r²SCAN+rVV10 gives the reaction B-C + NH3 → B-NH2 + H-C of one molecule with one B-C bond in amorphous SiBCN with 8% H (modelled as Si28B24N54C8H10) (at one 1.57 Å bond picked as typical, with the attacked B bonded to 2 N and 1 C, and the leaving C to 2 B and 2 Si at angles of 108°, 113° and 114° to the bond, before the molecule comes) (remark: the glass is a bond-switching model) a net charge on the attacked B by Bader partitioning of 2.14 e and a Bader charge on the leaving C atom of -2.72 e.